Computed values

DFT (r2SCAN) predicts that Al2 Au3 Ga1 Ti3 Zn3 [#2] (P-1-type order, 67% pairs of dissimilar atoms) has a cell length a of 5.558 Å, a b of 5.601 Å, a c of 6.874 Å, a D_calc of 9.350 g/cm3 and an average nearest-neighbor distance ⟨d_NN⟩ of 2.756 Å.